Computed values

## Zn2GeSiN4 (I-4, tetragonal), temperature: 600, bands: hse06, doping: 21
Boltzmann transport at a constant relaxation time (r2SCAN's bands fitted to HSE06's, with spin-orbit coupling) results
(S²σ)_max for hole doping (CRTA, τ = 10 fs, T = 600 K): 80.1 μW/(cm K²)
p-type PF_max (best axis, 600 K, τ = 10 fs): 83.5 μW/(cm K²)
best-to-worst-axis S²σ ratio at 600 K, at the hole concentration that maximizes the best-axis S²σ: 1.1

## trilithium nitride (Li3N) (Pm-3m, cubic), temperature: 600, bands: hse06, doping: 21
Boltzmann transport at a constant relaxation time (r2SCAN's bands fitted to HSE06's, with spin-orbit coupling) results
(S²σ)_max for hole doping (CRTA, τ = 10 fs, T = 600 K): 41.6 μW/(cm K²)
p-type PF_max (best axis, 600 K, τ = 10 fs): 41.6 μW/(cm K²)
best-to-worst-axis S²σ ratio at 600 K, at the hole concentration that maximizes the best-axis S²σ: 1.0

## ZnGaAlSiN4 (I-4), temperature: 600, bands: hse06, doping: 21
Boltzmann transport at a constant relaxation time (r2SCAN's bands fitted to HSE06's, with spin-orbit coupling) results
(S²σ)_max for hole doping (CRTA, τ = 10 fs, T = 600 K): 37.9 μW/(cm K²)
p-type PF_max (best axis, 600 K, τ = 10 fs): 49.8 μW/(cm K²)
best-to-worst-axis S²σ ratio at 600 K, at the hole concentration that maximizes the best-axis S²σ: 2.5

## CsCdBr2Cl (P4/mmm, tetragonal), temperature: 600, bands: hse06, doping: 21
Boltzmann transport at a constant relaxation time (r2SCAN's bands fitted to HSE06's, with spin-orbit coupling) results
(S²σ)_max for hole doping (CRTA, τ = 10 fs, T = 600 K): 34.0 μW/(cm K²)
p-type PF_max (best axis, 600 K, τ = 10 fs): 46.3 μW/(cm K²)
best-to-worst-axis S²σ ratio at 600 K, at the hole concentration that maximizes the best-axis S²σ: 4.1

## Tl4PbTe3 (thallium lead telluride) (I4/mcm, tetragonal), temperature: 600, bands: hse06, doping: 21
Boltzmann transport at a constant relaxation time (r2SCAN's bands fitted to HSE06's, with spin-orbit coupling) results
(S²σ)_max for hole doping (CRTA, τ = 10 fs, T = 600 K): 18.8 μW/(cm K²)
p-type PF_max (best axis, 600 K, τ = 10 fs): 40.4 μW/(cm K²)
best-to-worst-axis S²σ ratio at 600 K, at the hole concentration that maximizes the best-axis S²σ: 3.0

## Na3As (Fm-3m), temperature: 600, bands: hse06, doping: 21
Boltzmann transport at a constant relaxation time (r2SCAN's bands fitted to HSE06's, with spin-orbit coupling) results
(S²σ)_max for hole doping (CRTA, τ = 10 fs, T = 600 K): 48.4 μW/(cm K²)
p-type PF_max (best axis, 600 K, τ = 10 fs): 48.4 μW/(cm K²)
best-to-worst-axis S²σ ratio at 600 K, at the hole concentration that maximizes the best-axis S²σ: 1.0

## cubic NiP2 (Pa-3), temperature: 600, bands: hse06, doping: 21
Boltzmann transport at a constant relaxation time (r2SCAN's bands fitted to HSE06's, with spin-orbit coupling) results
(S²σ)_max for hole doping (CRTA, τ = 10 fs, T = 600 K): 87.4 μW/(cm K²)
p-type PF_max (best axis, 600 K, τ = 10 fs): 87.4 μW/(cm K²)
best-to-worst-axis S²σ ratio at 600 K, at the hole concentration that maximizes the best-axis S²σ: 1.0

## CaCdO2 (calcium cadmium oxide) (Fd-3m, cubic), temperature: 600, bands: hse06, doping: 21
Boltzmann transport at a constant relaxation time (r2SCAN's bands fitted to HSE06's, with spin-orbit coupling) results
(S²σ)_max for hole doping (CRTA, τ = 10 fs, T = 600 K): 93.6 μW/(cm K²)
p-type PF_max (best axis, 600 K, τ = 10 fs): 93.6 μW/(cm K²)
best-to-worst-axis S²σ ratio at 600 K, at the hole concentration that maximizes the best-axis S²σ: 1.0

## Cs2MgHgBr6 (cesium magnesium mercury bromide) (Fm-3m, cubic), temperature: 600, bands: hse06, doping: 21
Boltzmann transport at a constant relaxation time (r2SCAN's bands fitted to HSE06's, with spin-orbit coupling) results
(S²σ)_max for hole doping (CRTA, τ = 10 fs, T = 600 K): 25.6 μW/(cm K²)
p-type PF_max (best axis, 600 K, τ = 10 fs): 25.6 μW/(cm K²)
best-to-worst-axis S²σ ratio at 600 K, at the hole concentration that maximizes the best-axis S²σ: 1.0

## Ag3PSe4 (I-42m), temperature: 600, bands: hse06, doping: 21
Boltzmann transport at a constant relaxation time (r2SCAN's bands fitted to HSE06's, with spin-orbit coupling) results
(S²σ)_max for hole doping (CRTA, τ = 10 fs, T = 600 K): 70.3 μW/(cm K²)
p-type PF_max (best axis, 600 K, τ = 10 fs): 78.9 μW/(cm K²)
best-to-worst-axis S²σ ratio at 600 K, at the hole concentration that maximizes the best-axis S²σ: 1.5